Relaxed structures from a DFT study of these cases:
- HfCl4 adsorbed on a full inhibitor layer of octylphosphonic acid (bound by OctPO3H2 → PC8H18O3* + ½ H2; 5.4 per nm²) on bare Cu(111)
- the reaction [C8H18O3P]* + HfCl4 → Cl* + [C8H18O3P]HfCl3* at a full inhibitor layer of octylphosphonic acid (bound by OctPO3H2 → PC8H18O3* + ½ H2; 5.4 per nm²) on bare Cu(111)
- the reaction HfCl4 → HfCl3* + Cl* at a full inhibitor layer of octylphosphonic acid (bound by OctPO3H2 → PC8H18O3* + ½ H2; 5.4 per nm²) on bare Cu(111)
- HfCl4 adsorbed on a full inhibitor layer of octylphosphonic acid (bound by OctPO3H2 → PC8H18O3* + ½ H2; 5.4 per nm²), less one molecule per cell, on bare Cu(111)
- the reaction [C8H17O3P]H* + HfCl4 → [C8H17O3P]HfCl3* + HCl at a full inhibitor layer of octylphosphonic acid (bound by OctPO3H2 → PC8H18O3* + ½ H2; 5.4 per nm²), less one molecule per cell, on bare Cu(111)
- the reaction HfCl4 → HfCl3* + Cl* at a full inhibitor layer of octylphosphonic acid (bound by OctPO3H2 → PC8H18O3* + ½ H2; 5.4 per nm²), less one molecule per cell, on bare Cu(111)

They can include metastable forms and reference structures, such as a clean host or a free molecule. Learned potentials proposed many of the starting structures, and made any amorphous part.

A slab (C56Cu108H126O21P7), relaxed in r2SCAN+rVV10 with the first 54 atoms held:
318
Lattice="13.0813 0 0 -6.5407 11.3288 0 0 0 32.5" pbc="T T F"
Cu 2.907 0 6
Cu 7.267 0 6
Cu 11.628 0 6
Cu 0.727 1.259 6
Cu 5.087 1.259 6
Cu 9.448 1.259 6
Cu -1.454 2.518 6
Cu 2.907 2.518 6
Cu 7.267 2.518 6
Cu 0.727 3.776 6
Cu 5.087 3.776 6
Cu 9.448 3.776 6
Cu -1.454 5.035 6
Cu 2.907 5.035 6
Cu 7.267 5.035 6
Cu -3.634 6.294 6
Cu 0.727 6.294 6
Cu 5.087 6.294 6
Cu -1.454 7.553 6
Cu 2.907 7.553 6
Cu 7.267 7.553 6
Cu -3.634 8.811 6
Cu 0.727 8.811 6
Cu 5.087 8.811 6
Cu -5.814 10.07 6
Cu -1.453 10.07 6
Cu 2.907 10.07 6
Cu 1.454 0 8.056
Cu 5.814 0 8.056
Cu 10.174 0 8.056
Cu -0.727 1.259 8.056
Cu 3.634 1.259 8.056
Cu 7.994 1.259 8.056
Cu 1.454 2.518 8.056
Cu 5.814 2.518 8.056
Cu 10.174 2.518 8.056
Cu -0.727 3.776 8.056
Cu 3.634 3.776 8.056
Cu 7.994 3.776 8.056
Cu -2.907 5.035 8.056
Cu 1.454 5.035 8.056
Cu 5.814 5.035 8.056
Cu -0.727 6.294 8.056
Cu 3.634 6.294 8.056
Cu 7.994 6.294 8.056
Cu -2.907 7.553 8.056
Cu 1.454 7.553 8.056
Cu 5.814 7.553 8.056
Cu -5.087 8.811 8.056
Cu -0.727 8.811 8.056
Cu 3.634 8.811 8.056
Cu -2.907 10.07 8.056
Cu 1.454 10.07 8.056
Cu 5.814 10.07 8.056
Cu 2.182 1.249 10.099
Cu 10.907 1.245 10.124
Cu 6.519 1.262 10.114
Cu -0.025 2.521 10.117
Cu 4.344 2.503 10.076
Cu 8.701 2.493 10.079
Cu 6.543 3.768 10.093
Cu 10.891 3.753 10.09
Cu 0 5.009 10.104
Cu 4.336 5.035 10.11
Cu 8.693 5.022 10.084
Cu -2.185 6.29 10.086
Cu 2.183 6.27 10.1
Cu -0.017 7.544 10.086
Cu 4.35 7.52 10.099
Cu 8.702 7.556 10.114
Cu -2.187 8.785 10.117
Cu 2.182 8.791 10.103
Cu 6.532 8.773 10.127
Cu -0.011 10.048 10.087
Cu -4.366 10.057 10.127
Cu 4.356 10.061 10.096
Cu -2.212 11.322 10.118
Cu 2.177 11.289 10.101
Cu 6.533 11.307 10.079
Cu 2.166 3.765 10.165
Cu 6.544 6.275 10.172
Cu 0.721 1.266 12.047
Cu 5.09 3.771 12.023
Cu 0.712 6.251 12.045
Cu 11.638 0.03 12.134
Cu 5.089 1.244 12.147
Cu 9.406 1.226 12.09
Cu 2.911 2.516 12.141
Cu 7.26 2.456 12.15
Cu 9.435 3.763 12.063
Cu -1.488 5.02 12.085
Cu 9.428 6.237 12.069
Cu 2.893 7.518 12.114
Cu -3.605 8.801 12.138
Cu 5.062 8.758 12.072
Cu 0.678 8.874 12.104
Cu 7.222 10.049 12.112
Cu -1.449 10.089 12.102
Cu 0.71 11.32 12.114
Cu 11.548 2.511 12.198
Cu 0.691 3.747 12.214
Cu 2.889 5.016 12.233
Cu 7.281 4.992 12.215
Cu 5.1 6.257 12.167
Cu -1.48 7.51 12.169
Cu 2.887 10.1 12.169
Cu -3.696 11.293 12.186
Cu 7.29 7.532 12.251
O 1.211 7.702 13.663
O 7.374 3.508 13.843
O 3.885 9.17 13.797
O 4.082 2.169 13.866
O 5.786 10.809 14.021
O 5.108 6.389 14.108
O -3.287 8.848 14.073
O 2.491 0.221 14.155
O 11.28 2.801 14.216
O 0.57 3.698 14.177
O -1.071 6.759 14.155
O 2.854 5.233 14.274
O 7.504 7.698 14.273
H -0.168 0.749 14.816
P 3.579 1.03 14.813
H 9.814 2.479 14.798
H 4.659 3.403 14.76
H -2.52 6.6 14.777
P 0.222 7.296 14.775
P 4.821 9.879 14.791
P -4.199 7.955 14.886
P -0.473 2.944 14.974
P 4.194 5.53 14.956
O 8.988 2.042 15.143
H 1.596 5.686 15.121
O -3.479 6.549 15.067
H 6.273 8.288 15.089
H -0.681 9.393 15.139
O 4.823 0.139 15.163
P 7.616 2.834 15.218
H 9.696 0.047 15.285
O 4.891 4.176 15.343
H 5.628 0.752 15.352
O 0.057 1.526 15.404
O 5.624 8.843 15.637
O 6.596 1.844 15.677
O 0.929 6.226 15.665
C -0.145 8.703 15.8
C 3.884 10.873 15.926
H 8.771 4.692 16.037
H 2.338 2.598 16.059
H 0.795 9.19 16.073
H 11.094 0.334 16.281
C 3.058 1.82 16.331
H 7.052 4.862 16.299
C 7.884 4.161 16.393
H -1.307 4.661 16.372
H 3.382 7.217 16.401
H -5.194 9.452 16.398
C -4.464 8.647 16.521
C -0.723 3.753 16.558
C 3.972 6.309 16.555
H 3.953 2.325 16.71
H -1.843 7.77 16.753
H -3.53 9.117 16.83
H 2.703 9.282 16.818
H 0.261 4.092 16.896
H 4.969 6.643 16.863
H 1.573 0.422 17.025
C -1.007 8.419 17.032
C 3.178 10.223 17.114
H 7.207 7.175 17.239
H 10.716 2.547 17.285
H -1.45 9.375 17.332
C 2.49 0.887 17.396
H 2.34 5.133 17.352
H 2.362 10.898 17.4
H 3.204 0.08 17.601
C -1.374 2.871 17.619
C 3.36 5.418 17.632
H 8.879 6.814 17.618
C 8.151 7.632 17.562
H -0.776 1.961 17.744
H 3.937 4.492 17.708
C 8.063 3.688 17.839
H 8.578 2.721 17.854
H 0.079 6.817 18.013
H 6.096 2.864 18.158
C -0.306 7.817 18.244
H 4.642 9.061 18.209
C 4.066 9.984 18.333
H 8.726 4.39 18.36
H 4.8 10.797 18.414
H 1.544 2.496 18.47
H 0.563 8.433 18.507
C 6.776 3.571 18.646
C 2.208 1.647 18.685
H 6.267 4.544 18.658
H -2.098 4.484 18.856
H 2.791 7.057 18.909
C 7.977 8.243 18.947
H 7.196 9.013 18.919
H 3.145 2.088 19.049
C -1.487 3.577 18.963
C 3.34 6.11 18.986
H -2.133 7.139 19.161
H -4.177 8.758 19.228
H -0.491 3.919 19.275
H 4.369 6.378 19.263
C -1.264 7.756 19.429
H 0.621 0.408 19.454
H 2.422 9.221 19.504
H -1.659 8.765 19.611
C 3.249 9.935 19.617
H 10.024 2.314 19.717
C 1.596 0.792 19.784
H 6.689 6.717 19.757
H 2.779 10.915 19.773
H 1.671 5.077 19.869
C 11.003 2.686 20.046
H 8.4 6.4 19.967
C 7.645 7.199 20.005
H -4.316 11.237 19.953
H 7.517 2.127 20.056
C 7.076 3.133 20.075
H 3.21 4.269 20.089
C 2.732 5.256 20.088
H 11.639 1.8 20.174
H 7.852 3.792 20.49
H 5.098 2.476 20.637
H -0.327 6.193 20.582
C -0.656 7.231 20.721
H 4.422 8.532 20.745
C 4.06 9.563 20.847
H 0.83 2.452 20.923
H 4.956 10.196 20.898
C 5.884 3.14 21.021
H 5.448 4.148 21.046
H 0.247 7.809 20.958
C 1.436 1.552 21.093
H 10.197 4.274 21.247
H 2.421 1.915 21.413
C 10.845 3.397 21.381
C 7.582 7.752 21.422
C 2.874 5.882 21.466
H 2.428 6.884 21.462
H 6.816 8.535 21.481
H -1.261 3.791 21.701
H 3.942 6.03 21.681
H -2.526 6.725 21.663
H -4.546 8.239 21.661
H -0.187 0.403 21.918
C -1.624 7.307 21.896
H -1.958 8.346 22.02
H 9.318 2.088 22.138
H 2.328 9.15 22.063
C 3.273 9.704 22.143
C 0.818 0.731 22.215
H 6.333 6.193 22.23
H 2.995 10.756 22.285
H 6.674 1.701 22.413
C 6.264 2.719 22.436
H 1.177 4.938 22.389
H 8.051 5.882 22.377
H -5.139 11.141 22.362
C 10.272 2.513 22.477
C 7.293 6.675 22.46
H 10.942 1.66 22.648
H 2.668 4.041 22.557
C 2.252 5.054 22.579
H 7.076 3.365 22.796
H 4.284 2.155 23.056
H -0.729 5.765 23.089
C -1.032 6.811 23.208
H 4.256 8.146 23.242
H 0.173 2.423 23.373
C 5.109 2.777 23.425
H -0.114 7.372 23.421
C 4.039 9.214 23.362
H 5.012 9.718 23.397
C 0.735 1.493 23.53
H 4.723 3.803 23.459
H 9.37 4.098 23.596
H 1.744 1.802 23.826
C 10.049 3.257 23.786
C 7.265 7.195 23.892
C 2.462 5.661 23.959
H 2.05 6.675 23.97
H 6.511 7.984 23.974
H -2.087 3.704 24.117
H 3.538 5.775 24.14
H 8.226 7.669 24.12
H -2.905 6.355 24.194
H 12.15 0.41 24.396
C -1.994 6.928 24.381
H -2.286 7.968 24.547
H 8.549 1.9 24.561
C 0.095 0.687 24.651
H 6.007 5.629 24.707
H 2.321 8.942 24.655
C 3.29 9.447 24.666
H 5.877 1.309 24.825
C 5.501 2.335 24.828
H 3.101 10.512 24.821
H -5.894 11.09 24.834
C 9.479 2.374 24.886
H 0.762 4.727 24.929
H 7.734 5.311 24.863
C 6.975 6.098 24.907
H 2.271 3.834 25.108
C 1.84 4.838 25.078
H 10.181 1.581 25.151
H 6.291 2.974 25.231
H -1.55 6.553 25.305
H 4.655 2.379 25.516
H 3.85 9.075 25.527
H 0.063 1.25 25.586
H 9.263 2.943 25.792
H 6.955 6.485 25.927
H 1.997 5.299 26.054

A slab (C56Cl3Cu108H125HfO21P7), relaxed in r2SCAN+rVV10 with the first 54 atoms held:
321
Lattice="13.0813 0 0 -6.5407 11.3288 0 0 0 37.5" pbc="T T F"
Cu 2.907 0 6
Cu 7.267 0 6
Cu 11.628 0 6
Cu 0.727 1.259 6
Cu 5.087 1.259 6
Cu 9.448 1.259 6
Cu -1.454 2.518 6
Cu 2.907 2.518 6
Cu 7.267 2.518 6
Cu 0.727 3.776 6
Cu 5.087 3.776 6
Cu 9.448 3.776 6
Cu -1.454 5.035 6
Cu 2.907 5.035 6
Cu 7.267 5.035 6
Cu -3.634 6.294 6
Cu 0.727 6.294 6
Cu 5.087 6.294 6
Cu -1.454 7.553 6
Cu 2.907 7.553 6
Cu 7.267 7.553 6
Cu -3.634 8.811 6
Cu 0.727 8.811 6
Cu 5.087 8.811 6
Cu -5.814 10.07 6
Cu -1.453 10.07 6
Cu 2.907 10.07 6
Cu 1.454 0 8.056
Cu 5.814 0 8.056
Cu 10.174 0 8.056
Cu -0.727 1.259 8.056
Cu 3.634 1.259 8.056
Cu 7.994 1.259 8.056
Cu 1.454 2.518 8.056
Cu 5.814 2.518 8.056
Cu 10.174 2.518 8.056
Cu -0.727 3.776 8.056
Cu 3.634 3.776 8.056
Cu 7.994 3.776 8.056
Cu -2.907 5.035 8.056
Cu 1.454 5.035 8.056
Cu 5.814 5.035 8.056
Cu -0.727 6.294 8.056
Cu 3.634 6.294 8.056
Cu 7.994 6.294 8.056
Cu -2.907 7.553 8.056
Cu 1.454 7.553 8.056
Cu 5.814 7.553 8.056
Cu -5.087 8.811 8.056
Cu -0.727 8.811 8.056
Cu 3.634 8.811 8.056
Cu -2.907 10.07 8.056
Cu 1.454 10.07 8.056
Cu 5.814 10.07 8.056
Cu 2.18 1.235 10.116
Cu 10.902 1.242 10.119
Cu 6.521 1.257 10.131
Cu -0.036 2.511 10.107
Cu 4.341 2.498 10.077
Cu 8.716 2.5 10.091
Cu 2.158 3.744 10.14
Cu 6.556 3.763 10.084
Cu -0.01 5.001 10.148
Cu 4.34 5.031 10.075
Cu 8.711 5.014 10.079
Cu -2.156 6.278 10.104
Cu 2.168 6.268 10.092
Cu 6.553 6.277 10.137
Cu -0.015 7.548 10.086
Cu 4.354 7.521 10.075
Cu 8.708 7.554 10.079
Cu -2.183 8.798 10.085
Cu 2.166 8.793 10.116
Cu 6.532 8.781 10.114
Cu -0.007 10.05 10.096
Cu -4.372 10.066 10.135
Cu 4.339 10.056 10.097
Cu -2.212 11.328 10.124
Cu 2.177 11.289 10.103
Cu 6.519 11.311 10.085
Cu 10.896 3.772 10.171
Cu 5.105 3.774 11.993
Cu 9.44 6.257 12.015
Cu 0.714 1.242 12.055
Cu 9.393 1.205 12.088
Cu 2.914 2.487 12.141
Cu 9.419 3.757 12.135
Cu 2.884 5.008 12.123
Cu 0.73 6.29 12.069
Cu 5.102 6.273 12.108
Cu 2.896 7.532 12.083
Cu -1.475 7.575 12.132
Cu -3.613 8.822 12.085
Cu 5.054 8.754 12.055
Cu -1.436 10.107 12.089
Cu 7.225 10.057 12.121
Cu 0.714 11.312 12.145
Cu 5.059 11.315 12.137
Cu 5.109 1.258 12.175
Cu 7.26 2.471 12.169
Cu 11.531 2.473 12.202
Cu 0.679 3.728 12.19
Cu 7.263 5.034 12.16
Cu 7.305 7.554 12.198
Cu 0.698 8.84 12.163
Cu 2.864 10.061 12.215
Cu -1.493 5.041 12.265
Cu -3.683 11.277 12.256
O 7.897 3.883 13.796
O 0.235 7.367 13.751
O 4.051 2.032 13.87
O -2.937 8.31 13.898
O 3.721 9.007 13.927
O 5.723 10.506 13.942
O 5.194 6.258 14.043
O 0.676 3.113 14.069
O 2.93 5.092 14.103
O 11.364 2.275 14.228
O 7.684 7.696 14.192
O -1.409 5.532 14.298
O -3.65 11.194 14.293
H 4.569 3.196 14.549
H -0.122 0.251 14.744
H 1.665 5.302 14.821
P 4.26 5.364 14.829
P 4.808 9.609 14.826
P -0.358 2.418 14.945
H -2.772 5.992 14.929
P -0.277 6.414 14.854
P -4.018 7.805 14.854
P 3.677 0.964 14.966
H 10.209 2.889 15.002
H 6.417 8.117 14.958
O 4.948 3.981 15.088
O 0.184 1.002 15.343
P 8.061 3.481 15.269
O 0.897 5.579 15.428
O -3.598 6.379 15.362
O 7.345 2.115 15.461
O 5.704 8.548 15.531
O 5.007 0.5 15.617
O 9.561 3.361 15.632
H 2.052 2.442 15.845
H 3.415 11.225 15.876
H 7.363 5.622 16.008
H -1.482 8.096 16.013
H -4.768 9.712 15.995
H 3.318 6.988 16.175
C 4.191 10.534 16.218
C 2.859 1.862 16.285
H -1.225 4.095 16.319
C -0.744 7.344 16.289
C -4.164 8.855 16.307
C 3.942 6.119 16.413
C -0.584 3.237 16.522
C 7.374 4.63 16.458
H 0.174 7.893 16.502
H -3.167 9.252 16.53
H 5.04 11.157 16.515
H 3.613 2.586 16.605
H 6.34 4.315 16.557
H 0.385 3.645 16.817
H 4.898 6.521 16.762
Hf 6.525 0.964 16.898
H 2.36 4.826 17.136
H 1.543 0.439 17.221
H 10.95 1.952 17.312
H -2.098 6.018 17.329
H 7.327 7.769 17.278
H 4.016 8.637 17.277
C 3.728 9.679 17.415
C 2.412 1.04 17.494
C 3.285 5.278 17.502
C -1.155 6.539 17.523
C 8.319 8.159 17.529
H 2.64 9.704 17.468
C -1.187 2.388 17.64
Cl -0.005 10.057 17.592
H -0.402 5.77 17.721
H 3.206 0.341 17.782
H 3.951 4.458 17.789
H -4.143 7.298 17.794
H -0.517 1.556 17.88
C 8.011 4.613 17.851
H 8.922 5.217 17.857
Cl 8.615 1.147 18.062
H 8.316 3.6 18.113
H 1.289 2.631 18.425
H 2.378 7.007 18.404
H -1.944 8.276 18.524
H -5.489 9.954 18.473
Cl 5.409 2.132 18.575
H -2.172 4.013 18.63
H 6.024 4.661 18.627
C 2.086 1.931 18.689
C 2.991 6.15 18.715
C -4.885 9.08 18.739
C 4.303 10.165 18.746
H 6.857 6.18 18.794
C -1.296 7.423 18.755
H 5.378 9.949 18.782
H 4.204 11.249 18.804
H 2.956 2.549 18.919
C -1.438 3.24 18.882
C 6.994 5.1 18.877
H -0.319 7.854 18.999
H -3.893 9.466 19.006
H -0.515 3.776 19.145
H 3.938 6.574 19.076
H 1.329 5.046 19.524
H 6.563 8.045 19.67
H 2.528 9.429 19.702
H 0.742 0.631 19.753
H 10.216 1.959 19.838
H -2.822 6.289 19.768
C 1.685 1.161 19.938
C 2.301 5.43 19.862
C 7.575 8.375 19.939
C 3.594 9.535 19.945
C -1.83 6.711 19.983
H 2.432 0.385 20.145
C 11.15 2.465 20.095
H 3.967 8.52 20.115
H 2.889 4.551 20.152
H -1.186 5.859 20.228
H 8.146 7.464 20.156
C 7.3 4.72 20.318
H 11.866 1.675 20.351
H 7.573 3.657 20.359
H 8.169 5.275 20.694
H 5.25 4.38 20.837
H 1.548 7.225 20.781
H 0.87 2.894 20.918
H -2.523 8.521 20.917
H 10.259 4.187 21.018
H 6.931 10.133 20.999
H 9.81 0.005 21.059
H 5.792 6.021 21.133
C 2.108 6.328 21.076
C 1.536 2.057 21.161
C 6.096 4.969 21.217
C -1.921 7.643 21.185
C 7.485 9.212 21.206
C 3.705 10.343 21.231
C 10.904 3.35 21.309
H 2.51 2.507 21.394
H 3.09 6.684 21.41
H -0.918 8.025 21.419
H -4.592 9.526 21.516
H 4.76 10.513 21.484
H -1.231 3.799 21.639
H 0.409 5.316 21.932
H 5.791 8.184 22.034
H 9.291 2.21 22.143
H 1.967 9.439 22.111
H 0.027 0.894 22.156
C 1.407 5.651 22.244
H -3.518 6.602 22.172
C 6.806 8.464 22.347
C 1.003 1.338 22.393
C -2.514 6.977 22.416
C 2.996 9.68 22.406
C 10.258 2.614 22.473
H 1.957 4.744 22.519
H 7.335 7.52 22.533
H 1.662 0.498 22.646
H 3.474 8.718 22.628
H 10.868 1.745 22.747
C 6.319 4.627 22.681
H -1.92 6.093 22.673
H 6.619 3.574 22.769
H 4.244 4.303 23.127
H 7.158 5.214 23.076
H 0.723 7.455 23.187
H 0.219 3.102 23.331
H -3.157 8.801 23.35
H 9.026 0.164 23.425
H 9.465 4.377 23.402
H 4.798 5.934 23.444
H 6.219 10.212 23.444
C 5.083 4.879 23.536
C 1.28 6.553 23.464
C 0.849 2.249 23.604
C -2.607 7.894 23.628
C 6.721 9.26 23.642
C 10.04 3.493 23.697
C 2.962 10.538 23.664
H 2.279 6.897 23.755
H 1.828 2.67 23.865
H -1.601 8.223 23.911
H -2.07 3.866 24.047
H -5.349 9.517 23.977
H 3.989 10.781 23.966
H -0.393 5.527 24.388
H 4.963 8.277 24.441
H 8.343 2.424 24.519
H 8.79 6.889 24.548
H 12.343 1.146 24.585
H 1.196 9.65 24.553
C 0.609 5.877 24.65
C 5.985 8.516 24.746
C 0.253 1.547 24.816
C 9.327 2.78 24.837
C -3.286 7.225 24.816
C 2.229 9.883 24.825
C 5.287 4.525 25.001
H 1.183 5.008 24.983
H 6.484 7.573 24.986
H 0.878 0.71 25.137
H 5.519 3.463 25.118
H -2.725 6.346 25.143
H 2.708 8.947 25.123
H 9.897 1.912 25.178
H 6.118 5.091 25.429
H 0.512 6.559 25.498
H 4.397 4.74 25.597
H 0.144 2.229 25.661
H 9.179 3.441 25.693
H -3.376 7.902 25.667
H 5.928 9.106 25.663
H 2.203 10.536 25.7
